First-principles data

| Formula | Symmetry | System | Theory | Surface energy [J/m²] |
|---|---|---|---|---|
| Ag2Ti2O10AsP | Pna2_1, no. 33 | (001) slab | r2SCAN+rVV10 | 0.9 |